Task: estimate the transition-state theory on r2SCAN+rVV10 result for the reaction MoF6 → MoF5* + F* at a full inhibitor layer of bis(dimethylamino)dimethylsilane (bound by SiMe2(NMe2)2 → SiC4H12N* + C2H6N*; 1.3 per nm²) on W (110), bare (lateral cell area 1.48 nm², under 10 Pa of gas) (remark: not checked against measurements; an unconfirmed saddle; other bonds change too; the inhibitors move aside, over an unknown barrier; with estimated vibrations).
Answer: log10(A / s⁻¹) for the reaction from the adsorbed state at 400 °C 13.2 and log10 of the surface reaction rate constant relative to the adsorbed state, k in s⁻¹, T = 400 °C 11.6

Q: What does CCSD(T)//PBE0-D3(BJ) give for the gas-phase reaction S(OiPr)2 → SH(OiPr) + Me2CO (remark: not checked against measurements)?
A: The ΔH_rxn at 298 K is 5.0 kJ mol⁻¹.

Task: estimate the DFT (r2SCAN) result for regular network Zn-O bond near the interface of a-InGaZnO4 with an a-SiO2 overlayer (0.6 Å into the amorphous SiO2 from interface 1, total charge 0, reaction: Zn-O + H2 → Zn-H + H-O) (remark: one path at one site in one model; only H's modes are counted; not checked against measurements).
Answer: ΔE_ZPE‡ (forward, H) 0.117 eV, zero-point energy correction to the forward activation energy, with deuterium 0.083 eV, ZPE correction to the reverse activation energy (H) -0.075 eV, ZPVE correction to the reverse reaction barrier with D -0.053 eV, zero-point energy of the products minus that of the reactants, with hydrogen 0.192 eV and ZPE correction to the reaction energy (D) 0.136 eV

Task: estimate the ωB97M-V//ωB97X-D3(BJ) result for the gas-phase dissociative electron attachment e⁻ + RuH2Cl → RuHCl + H⁻ (remark: not checked against measurements; a species has a lower, rearranged form; a ground state's spin is unsure).
Answer: thermochemical threshold at 0 K 1.80 eV

Task: estimate the r2SCAN ΔSCF on r2SCAN+rVV10 geometries result for a C atom (in C5H5Mg; bonded to H and 2 C, and to Zn of the surface) of reacted MgCp2 (split into C5H5Mg (on O and Zn) and C5H5 (on In)) on bare a-InGaZnO4 (surface concentration Γ = 0.86 nm⁻²) (remark: not checked against measurements; one small patch, and a learned potential made the glass; other products may be lower).
Answer: shift in carbon 1s binding energy from that of carbon bonded to H, 2 C and Mg in gaseous bis(cyclopentadienyl)magnesium -0.01 eV, initial-state part of the C 1s shift (relative to C bonded to H, 2 C and Mg in gaseous MgCp2) 1.24 eV and final-state (screening) part of the C 1s shift (relative to C bonded to H, 2 C and Mg in gaseous MgCp2) -1.25 eV

Task: estimate the HSE06//r2SCAN+rVV10 result for the removal of one surface atom as MgCl2(g) on initially clean (100) surface of MgO after 0.7 O per nm² have each been replaced by 2 Cl (lateral cell area of 1.41 nm²) (remark: not checked against measurements; an upper bound).
Answer: removal energy at the easiest site found, with any ligands taken from the surface 5.12 eV

Q: What does r2SCAN+rVV10 give for GaEt3 adsorbed on AlN(0001), with NH2 on three in four of the top Al atoms and NH3 on the rest (adsorbed without dissociation, 1.00/nm²) (remark: not checked against measurements; the slab has an unscreened polarization field)?
A: The Ead (negative values indicate attraction to the surface) is -0.92 eV.

Q: What does DFT (r2SCAN) give for the (4,2) stacking fault on (0001) in hexagonal silicon carbide (space group P63mc, No. 186) (4H polytype, Zhdanov symbol read in the direction of the Si-terminated face) (remark: not checked against measurements)?
A: The planar fault energy is -1.4 mJ/m².